formula & space group & functional & remark & lowest optical phonon at the zone centre (negative if imaginary) [cm⁻¹] \\
\hline
CoMoF6 & R-3 & DFT-PBEsol & not the ground state & 87.46 \\